* CdMg5S2Se4 (Cm): LDA hole mass (harmonic mean over directions) 0.557 m_e, energy of mixing from Cd3Se2S and Mg3Se2S in the Cmc21 structure 2.542 meV/atom
* RuZr, (110)-cut slab, film thickness ~11 Å: PBEsol lattice constant a 3.229 Å, lattice constant b 4.567 Å, mean distance to the nearest neighbour 2.734 Å, height between the outermost atoms 9.206 Å
* hafnium mononitride (HfN) (P6_3/mmc), (10-10) surface, 10.8 Å thick layer: LDA work function 3.31 eV; vs measured: HfN (Fm-3m): work function = 3.7 eV
* Mo3SSe3Te2 (Cm), nanosheet, 2-layer: PBE+D3(BJ) mean distance to the nearest neighbour 2.525 Å, height between the outermost atoms 10.34 Å, mean spacing of the layers 6.622 Å
* Al2NiRu (P4/mmm), (110) surface, 8.4 Å thick layer: PET-OMat-S (machine-learned potential) surface energy 1.88 J/m2
* L12 Mg3Sn: LAK (remark: doubtful) density of states within about 0.4 eV of the Fermi level 0.408 states/eV per atom
* hexagonal-diamond germanium, (0001) surface, 10.1 Å thick hydrogen-passivated film: rSCAN ionization energy 4.59 eV
* PdTeS (Pca21): PBEsol formation energy -0.28 eV/atom
* BInNP (P3m1), P-site Sn, 25% Sn doping: PBEsol calculated gap between filled and empty levels 0.000 eV
* AgC2KMo2 (P-6m2), neutral interstitial Ag, 24 atoms per supercell: LDA (remark: doubtful: the average over energy may be far from the value at the Fermi level itself, and can even change the other way) density of states within about 0.4 eV of the Fermi level 0.520 states/eV per atom
* CaO4Rh2 (Fd-3m): PBE formation energy -1.41 eV/atom
* α-SnO (P4/nmm), Sb substituting for Sn, 25% Sb: rev-vdW-DF2 lattice constant a 3.810 Å, lattice constant c 4.642 Å, mean distance from the doped site to its 4 nearest neighbours 2.188 Å, change in volume per atom -5.960 %
* SnGeTe2 (Cm): revPBE calculated band gap 0.21 eV
* cobalt (Co) (Fd-3m), (001) surface, 4.3 Å thick layer: PBEsol density of states within about 0.2 eV of the Fermi level 1.365 states/eV per atom, spin polarisation near the Fermi level -74.95 %, largest spin moment on one atom 1.804 μB
* InSbSeTe2 (Imm2): PET-OMAD-S (machine-learned potential) volume 28.4 Å³/atom
* Al6CN14Sc9 (C2/m): r2SCANh (remark: doubtful) largest spin moment on one atom 0.160 μB
* ordered Sn0.5Ge1.5SiN4 (Pm): HSE06 calculated widest gap near the Fermi level 3.772 eV, calculated gap between filled and empty levels 3.772 eV
* Hg3S2Te (P3m1), Mn substituting for Hg (next to 3 S and 1 Te), 1 in 12: PBE (remark: doubtful: the moment doesn't fit the electron count, so bands are partly filled on this k-mesh) net spin moment of the cell 4.889 μB, largest spin moment on one atom 4.064 μB
* ordered Mg0.75Zn0.25O (R-3m), (11-20) surface, 7.6 Å thick layer: PBEsol electron affinity 3.44 eV
* AgW3 (Fm-3m): SevenNet-0 (machine-learned potential) (remark: doubtful: the cell is unstable against strain in DFT) bulk modulus 269 GPa
* orthorhombic barium iodide, (001) surface, 10.6 Å thick layer: r2SCAN electron affinity 2.51 eV
* Li3AlGa2S6 (C2), sheet, 2 layers: PBE+D3(BJ) mean distance to the nearest neighbour 2.325 Å, height between the outermost atoms 7.674 Å, mean spacing of the layers 5.012 Å
* ordered Cd0.5Zn0.5O (P3m1), (11-20) surface, 16.8 Å thick layer: PBEsol0 electron affinity 4.48 eV
* Sb2Se2Te, As substituting for Te in a sheet, 25% As: PBE height between the outermost atoms 7.239 Å, mean distance from the doped site to its 6 nearest neighbours 3.044 Å, change in area per atom -1.364 %
* hexagonal gallium(III) nitride, (10-10) surface, 11.2 Å thick layer: PBE calculated smallest direct gap 1.491 eV; vs measured: bulk GaN (wurtzite, P63mc): band gap = 3.45 eV (298 K)
* bismuth-I, (11-20) surface, 9.2 Å thick layer: PBE work function 4.06 eV; vs measured: Bi (rhombohedral, R-3m): work function = 4.2 eV
* beta-NaS (P63/mmc), neutral Na vacancy (site 2 of 2), 32-atom cell, S-rich: PET-OMAD-S (machine-learned potential) formation energy 0.38 eV
* Pb3SSeTe (I4mm): LDA calculated smallest direct gap 0.359 eV
* pyrite platinum diphosphide, (001) surface, 5.7 Å thick layer: LDA calculated band gap 0.48 eV
* ordered Ta0.2Nb0.8N (Amm2), N-site F (site 3 of 5), 20% F doping: PBEsol density of states within about 0.4 eV of the Fermi level 0.312 states/eV per atom
* hafnium tetrachloride (HfCl4) (P-1): HSE06@PBE calculated widest gap near the Fermi level 5.450 eV, calculated gap between filled and empty levels 5.450 eV
* TiAl4 (C2/m): WC density of states within about 0.2 eV of the Fermi level 0.499 states/eV per atom